Simulation summary

1. hexagonal SrP (P-62m, no. 189): G0W0 from r²SCAN (with r²SCAN's spin-orbit coupling added) minimum vertical band gap from one-shot GW with spin-orbit coupling 2.14 eV, calculated energy of the minimum direct gap above E_g in G₀W₀ with SO coupling 0.61 eV
2. monoclinic GaAsP2O8 (C2, no. 5): G0W0 from r²SCAN (with r²SCAN's spin-orbit coupling added) minimum vertical band gap from one-shot GW with spin-orbit coupling 6.99 eV, calculated energy of the minimum direct gap above E_g in G₀W₀ with SO coupling 0.07 eV
3. orthorhombic AgCsTe (Pmma, no. 51): G0W0 from r²SCAN (with r²SCAN's spin-orbit coupling added) minimum vertical band gap from one-shot GW with spin-orbit coupling 2.79 eV, calculated energy of the minimum direct gap above E_g in G₀W₀ with SO coupling 0.00 eV
4. tetragonal KHBr2 (I4/mcm, no. 140): G0W0 from r²SCAN (with r²SCAN's spin-orbit coupling added) minimum vertical band gap from one-shot GW with spin-orbit coupling 7.13 eV, calculated energy of the minimum direct gap above E_g in G₀W₀ with SO coupling 0.00 eV
5. orthorhombic RbBrCl2 (Pnma, no. 62): G0W0 from r²SCAN (with r²SCAN's spin-orbit coupling added) minimum vertical band gap from one-shot GW with spin-orbit coupling 5.34 eV, calculated energy of the minimum direct gap above E_g in G₀W₀ with SO coupling 0.03 eV
6. hexagonal KGeSiH (P63mc, no. 186): G0W0 from r²SCAN (with r²SCAN's spin-orbit coupling added) minimum vertical band gap from one-shot GW with spin-orbit coupling 2.52 eV, calculated energy of the minimum direct gap above E_g in G₀W₀ with SO coupling 0.12 eV
7. RbGa3 (I-4m2): G0W0 from r²SCAN (with r²SCAN's spin-orbit coupling added) minimum vertical band gap from one-shot GW with spin-orbit coupling 0.73 eV, calculated energy of the minimum direct gap above E_g in G₀W₀ with SO coupling 0.19 eV
8. cubic Zn4B6O13 (I-43m, no. 217): G0W0 from r²SCAN (with r²SCAN's spin-orbit coupling added) minimum vertical band gap from one-shot GW with spin-orbit coupling 6.78 eV, calculated energy of the minimum direct gap above E_g in G₀W₀ with SO coupling 0.18 eV
9. CaHfBr6 (R-3): G0W0 from r²SCAN (with r²SCAN's spin-orbit coupling added) minimum vertical band gap from one-shot GW with spin-orbit coupling 5.26 eV, calculated energy of the minimum direct gap above E_g in G₀W₀ with SO coupling 0.07 eV
10. monoclinic Sb2O5C (Cc, no. 9): G0W0 from r²SCAN (with r²SCAN's spin-orbit coupling added) minimum vertical band gap from one-shot GW with spin-orbit coupling 5.61 eV, calculated energy of the minimum direct gap above E_g in G₀W₀ with SO coupling 0.16 eV
11. orthorhombic BiRb2H (Cmcm, no. 63): G0W0 from r²SCAN (with r²SCAN's spin-orbit coupling added) minimum vertical band gap from one-shot GW with spin-orbit coupling 1.75 eV, calculated energy of the minimum direct gap above E_g in G₀W₀ with SO coupling 0.05 eV
12. rhombohedral VAgF6 (R-3, no. 148): G0W0 from r²SCAN (with r²SCAN's spin-orbit coupling added) minimum vertical band gap from one-shot GW with spin-orbit coupling 3.04 eV, calculated energy of the minimum direct gap above E_g in G₀W₀ with SO coupling 0.00 eV